{"formula": "orthorhombic Hf5TiPdSb", "sg": "Pmm2", "xc": "LAK", "remark": "doubtful: it includes the strain energy of another functional's geometry", "energy of mixing from Ti6PdSb and Hf6PdSb in the Pm-3 structure [meV/atom]": 14.04}